According to HSE, a substitutional beryllium dopant next to a substitutional aluminum dopant in carbon (Fd-3m, cubic) (charge +1, spin 1, about C3v symmetry, nucleus: Al with 1 Be at 1.94 Å and 6 C at 1.96 to 2.14 Å, part of the defect, 1.96 Å from the atom with the most spin) (remark: the isotropic part lacks core polarization) has an isotropic hyperfine parameter a for ²⁷Al of -73.5 MHz and a ²⁷Al anisotropic hyperfine constant b (A∥ = a + 2b) of -5.21 MHz. According to GGA-PBEsol, the band of the Si-O stretch of O bonded to Hf and Si (one mode per cell) at the reacting site before the step O-H* + (O)2Hf(NEtMe)2* → (O)3Hf(NEtMe)* + HNEtMe (earlier: Hf(NEtMe)4 binds at O-H and loses NEtMe as HNEtMe, then the grafted group loses NEtMe as HNEtMe to another O-H) on OH-terminated amorphous SiO2 (4.1 OH nm⁻²) (1.5 nm² per periodic cell) (remark: such values missed their lab check in r2SCAN+rVV10; one small patch, and a learned potential made the glass) has a harmonic vibrational frequency of 934 cm^-1.